Simulation summary

formula	space group	case	theory	remark	result
Ba5SnS6	C2/m	(010) surface, 6.6 Å film	GGA-PBEsol	-	ionization potential 2.83 eV
ScPo	No. 194	(11-20) slab, 6.0 Å slab	r2SCAN+D3(BJ)	-	surface energy γ 0.57 J/m²
In5GaP6	No. 5	(100) slab, 12.3 Å slab	r²SCAN	-	ionization potential 5.38 eV
Mg2Rh3Ge2	No. 166	(10-11) slab, 7.2 Å slab	WC	doubtful: it includes the strain energy of another functional's geometry	surface energy γ 1.81 J/m²
MgZr2Pt	No. 99	(110) slab, 4.7 Å slab	r²SCAN	-	average DOS within approximately ±0.2 eV of the Fermi level 1.043 states/eV per atom
MnNi14As	P4/mmm	neutral Ni vacancy (site 1 of 5), 32-atom cell, from the pure elements	GGA-PBEsol	-	ΔE_f 1.54 eV
Sn6GeSi9	Cm	Pb substituting for Si (site 8 of 9), 1 in 27	vdW-DF3-opt2	doubtful: it includes the strain energy of another functional's geometry	substitution energy 0.45 eV
NbRhCoGa	No. 216	-	r²SCAN	-	magnetization M 0.50 μB/atom
TaRhCu4	No. 216	-	r²SCAN	-	heat of formation -0.15 eV per atom
ZrCr2Al4	I4/mmm	(101) surface, 11.8 Å film	HSE	-	calculated VBM–CBM gap 0.00 eV
KAgC2	P4/mmm	(110) surface, 12.0 Å film	HSE	-	mean distance to the closest neighbouring atom 1.898 Å; height difference between the highest and lowest nuclei in the film 9.205 Å; smallest interatomic separation 1.236 Å
AgZnPS4	I-4	-	SevenNet-l3i5 (machine-learned potential)	-	C44 16.83 GPa; highest zone-center phonon frequency of the computed cell 489.4 cm^-1; ν_VRH 0.345; polycrystalline P-wave velocity 3.929 km s⁻¹; transverse wave speed c_T in a polycrystalline solid 1.911 km s⁻¹; Debye temperature Θ_D from the average sound velocity 225.1 K